First-principles data

crystal & system & functional & remark & Voronoi atomic spin population ρ [electrons] \\
\hline
Si & native silicon interstitial paired with boron on a lattice site, charge 0, spin 1/2, about Cs symmetry, nucleus: Si with 4 Si at 2.35 to 2.36 Å, 5.61 Å from the atom with the most spin, mean of 2 alike & PBEsol on HSE06 geometries & this charge is never the stable one & 0.020 \\